{"formula": "BaSr3O8", "sg": "Fmmm, No. 69", "case": "-2% uniaxial strain along [001]", "xc": "DFT-HSE06", "lattice constant a [Å]": 8.610, "lattice constant b [Å]": 8.991, "lattice constant c [Å]": 9.803, "density [g/cm³]": 4.623, "mean distance to the nearest neighbour [Å]": 1.839, "shortest distance from Sr to its first shell of neighbours [Å]": 2.514}
{"formula": "MgY2Zn2Cd2", "sg": "P-1", "xc": "DFT-r2SCAN", "lattice constant a [Å]": 4.631, "lattice constant b [Å]": 5.800, "lattice constant c [Å]": 6.613, "density [g/cm³]": 6.000, "mean distance to the nearest neighbour [Å]": 2.750}
{"formula": "InGa3BAs5", "sg": "R3m, No. 160", "case": "at 2 GPa", "xc": "DFT-r2SCAN", "lattice constant a [Å]": 3.919, "lattice constant c [Å]": 48.55, "density [g/cm³]": 5.473, "mean distance to the nearest neighbour [Å]": 2.346, "shortest distance from Ga to its first shell of neighbours [Å]": 2.407, "longest distance from Ga to its first shell of neighbours [Å]": 2.430}
{"formula": "Cd3Zn2SSe4", "sg": "R3m, No. 160", "xc": "DFT-r2SCAN", "lattice constant a [Å]": 4.158, "lattice constant c [Å]": 51.44, "density [g/cm³]": 5.278, "mean distance to the nearest neighbour [Å]": 2.516}
{"formula": "Ba2CaMgCd2P2As2", "sg": "Cm, No. 8", "xc": "DFT-HSE06", "lattice constant a [Å]": 17.66, "lattice constant b [Å]": 4.331, "lattice constant c [Å]": 6.873, "density [g/cm³]": 4.901, "mean distance to the nearest neighbour [Å]": 2.799, "β of the conventional cell [°]": 90.73}
{"formula": "Ta3B2", "sg": "P4/mbm, No. 127", "xc": "DFT-r2SCAN", "lattice constant a [Å]": 6.188, "lattice constant c [Å]": 3.293, "density [g/cm³]": 14.87, "mean distance to the nearest neighbour [Å]": 2.241, "shortest distance from B to its first shell of neighbours [Å]": 1.896, "longest distance from B to its first shell of neighbours [Å]": 1.896, "experiment": "a = 6.184, c = 3.286 Å (tetragonal, U3Si2 type), density = 15 g/cm³ (X-ray)"}
{"formula": "L12 FePd3", "xc": "DFT-r2SCAN", "lattice constant a [Å]": 3.860, "density [g/cm³]": 10.83, "mean distance to the nearest neighbour [Å]": 2.729, "shortest distance from Pd to its first shell of neighbours [Å]": 2.729, "longest distance from Pd to its first shell of neighbours [Å]": 2.729, "experiment": "a = 3.854 Å (AuCu3 type, 298 K, ordered, long-time annealed, before hydrogen uptake, X-ray powder diffraction)"}
{"formula": "MgMnO3", "sg": "Cmcm, No. 63", "xc": "DFT-PBEsol", "remark": "not the ground state", "lattice constant a [Å]": 5.286, "lattice constant b [Å]": 9.739, "lattice constant c [Å]": 5.250, "density [g/cm³]": 3.127, "mean distance to the nearest neighbour [Å]": 1.805}